Crystal & Symmetry & Method & Result \\
\hline
La2PtCuGe2 & P-6m2 & DFT-r2SCAN & zz component of the La electric-field-gradient tensor in its principal axis system -4.99 ×10²¹ V/m²; η of the EFG at La 0.00; magnitude of e²qQ/h at the La site 24.8 MHz; position of the highest-frequency peak in the lanthanum NQR spectrum 5.32 MHz; zz component of the Cu electric-field-gradient tensor in its principal axis system 6.29 ×10²¹ V/m²; η of the EFG at Cu 0.00 \\
LaCuAgSn2 & I-4m2 & DFT-r2SCAN & Ag 4d electron count per atom (filled states) 9.8; silver 4d band centre (filled states only, Fermi level at zero) -5.49 eV; Sn 5s electron count per atom (filled states) 1.4; tin 5s band centre (filled states only, Fermi level at zero) -7.83 eV; Sn 5p electron count per atom (filled states) 3.1; tin 5p band centre (filled states only, Fermi level at zero) -2.83 eV \\
Co4SnS8 & F-43m & DFT-r2SCAN & energy separation between the two highest valence bands 0.00 eV \\
Pd5Pt6Bi & Immm & DFT-r2SCAN & abs. cross section per particle volume (small sphere in water, 400–700 nm) 14 μm²/μm³; abs. cross section per particle volume (small sphere in water, 700–1350 nm) 3.0 μm²/μm³ \\